Simulation summary

tetragonal CoCuAl2 (space group P4/mmm) was studied in WC, where its DOS within ~0.2 eV of E_F equals 0.492 states/eV per atom and its average band velocity magnitude at E_F equals 4.428 10⁵ m/s.